HSE06 run on an As vacancy near the interface of Al2O3 on As-terminated In0.5Ga0.5As(001), 9.7 Å into the In0.5Ga0.5As from interface 1, the upper As-terminated (001) face of In0.5Ga0.5As against Al2O3, at a site bonded to 2 Ga + 2 In (remark: one site in one model; one charge is only metastable; the defect moves or rebonds away from this site; not converged with the cell's size; this method missed its lab check) finished: vertical trap level above E_V of In0.5Ga0.5As, charge state -2 → -3 = 1.08 eV, reorganisation energy released in charge state -3 after vertical charge transition from -2 = 0.23 eV, vertical trap level above E_V of In0.5Ga0.5As, charge state -3 → -2 = 0.68 eV, reorganisation energy released in charge state -2 after vertical charge transition from -3 = 0.18 eV, mass-weighted distortion ΔQ (-2/-3) = 5.8 amu^½ Å